DFT results

According to hybrid DFT (HSE06), Mn-site Zn in V₂CrMn intermetallic (space group P4/mmm, #123) (1/8 substitution) has a ΔE_sub of -0.61 eV.

According to DFT (r2SCAN), the (11-20) surface of TiTa₆Nb₂ intermetallic (space group P-3m1, #164) (6.9 Å thick layer) has a calculated band-gap energy of 0.00 eV.